DFT results

According to GGA-PBE, FeNaCs₂F₆ (space group Fm-3m) has a total magnetic moment per atom of 0.50 Bohr magnetons per atom. According to revPBE, a (100)-oriented surface of Co₂CaP₂ (space group I4/mmm) (7.7 Å thick layer) has a total magnetic moment per atom of 0.00 Bohr magnetons per atom. At the r²SCAN level, the (100) surface of TiFeB2 (space group Pmn21) (9.1 Å film) (remark: not the ground state) shows a total magnetic moment per atom of 0.37 Bohr magnetons per atom. At the GGA-PBE level, a film, in (10-10) orientation, of niobium nitride (thickness ~8 Å, Mo replacing the outermost Nb atoms) shows a total magnetic moment per atom of 0.20 Bohr magnetons per atom. At the DFT-LDA level, L12 Zn₃Mn (remark: not the ground state) shows a total magnetic moment per atom of 0.68 Bohr magnetons per atom. Experiment gives Co (Fm-3m) a saturation moment per atom of 1.74 μB (fcc, saturation magnetization). At the RPBE level, Co (space group Fm-3m) shows a total magnetic moment per atom of 1.62 Bohr magnetons per atom. At the DFT-LDA level, Al₄NiCo₃ (space group Im-3m) shows a total magnetic moment per atom of 0.00 Bohr magnetons per atom. At the DFT-LDA level, a (001)-oriented surface of B31 manganese phosphide (11.7 Å thick layer) shows a total magnetic moment per atom of 0.77 Bohr magnetons per atom. At the PBE+U level, NiK₂O₂ (space group I4/mmm) shows a total magnetic moment per atom of 0.40 Bohr magnetons per atom. At the GGA-PBEsol level, a (001)-oriented surface of FeB-type manganese monoboride (4.1 Å thick layer) (remark: doubtful) shows a total magnetic moment per atom of 0.50 Bohr magnetons per atom. At the HSE level, IrCdO₃ (space group Cmcm) shows a total magnetic moment per atom of 0.20 Bohr magnetons per atom. When Ni (bcc, Im-3m) is measured, the saturation moment per atom is 0.52 μB (film under 3.5 nm thick on GaAs(001)). At the GGA-PBE level, nickel (space group Im-3m) shows a total magnetic moment per atom of 0.52 Bohr magnetons per atom. At the r2SCAN+D3(BJ) level, a two-dimensional structure of 1T-vanadium ditelluride (1-layer) shows a total magnetic moment per atom of 0.45 Bohr magnetons per atom. According to DFT-LDA, a film, in (110) orientation, of FeCo (thickness: approx. 8 Å) has a total magnetic moment per atom of 2.24 Bohr magnetons per atom. At the PBE+U level, CoMgO₂ (space group Pmn2₁) (remark: not the ground state) shows a total magnetic moment per atom of 0.75 Bohr magnetons per atom. At the GGA-PBEsol level, AgPdMn2As2 (space group P-4m2) (remark: not the ground state) shows a total magnetic moment per atom of 1.33 Bohr magnetons per atom. At the GGA-PBEsol level, a (100)-oriented surface of Co₅Ru (space group C2/m) (6.1 Å thick layer) shows a total magnetic moment per atom of 1.45 Bohr magnetons per atom. At the GGA-PBEsol level, a (110)-oriented surface of NiCoRu₂ (space group Pmmm) (6.3 Å thick layer) (remark: doubtful) shows a total magnetic moment per atom of 0.27 Bohr magnetons per atom. According to r²SCAN, a film, in (0001) orientation, of Co₂Fe₃ (approximately 8 Å thick, {111} in cubic notation, with palladium replacing the outermost cobalt) has a total magnetic moment per atom of 2.19 Bohr magnetons per atom. At the GGA-PBEsol level, MnFeNiPt5 (space group Immm) shows a total magnetic moment per atom of 1.14 Bohr magnetons per atom. According to GGA-PBE, a (10-10)-oriented surface of NiAs-type chromium monotelluride (space group P6₃/mmc) (10.7 Å thick layer) has a total magnetic moment per atom of 1.99 Bohr magnetons per atom. At the rev-vdW-DF2 level, a two-dimensional structure of NiMnSe₂ (space group R3m) (2-layer) shows a total magnetic moment per atom of 0.80 Bohr magnetons per atom. According to vdW-DF-cx, Pd₂Ni₃Co₂Fe (space group Pm) has a total magnetic moment per atom of 1.10 Bohr magnetons per atom. According to GGA-PBE, the (0001) surface of Mn3Sn (space group P63/mmc) (4.3 Å film) has a total magnetic moment per atom of 2.48 Bohr magnetons per atom. According to GGA-PBE, the (010) surface of NbMnB2 (space group Amm2) (9.6 Å film) has a total magnetic moment per atom of 0.49 Bohr magnetons per atom. At the GGA-PBEsol level, NiCuO4 (space group Imma) shows a total magnetic moment per atom of 0.11 Bohr magnetons per atom. At the LDA+U level, CoCu₂O₃ (space group Pmmn) (remark: not the ground state; doubtful) shows a total magnetic moment per atom of 0.18 Bohr magnetons per atom. At the AM05 level, GaVAl₆O₁₂ (space group R3) shows a total magnetic moment per atom of 0.10 Bohr magnetons per atom. According to HSE, a (11-20)-oriented surface of MnCdS₂ (space group R3m) (4.1 Å thick layer) (remark: not the ground state) has a total magnetic moment per atom of 1.25 Bohr magnetons per atom. At the GGA-PBE level, a (101)-oriented surface of L10 FeNi (6.1 Å thick layer) shows a total magnetic moment per atom of 1.72 Bohr magnetons per atom. According to rSCAN, Sn₂CoMnO₆ (space group R3) (remark: not the ground state) has a total magnetic moment per atom of 0.80 Bohr magnetons per atom. At the r²SCAN level, BaCoO2 (space group P3121) shows a total magnetic moment per atom of 0.75 Bohr magnetons per atom.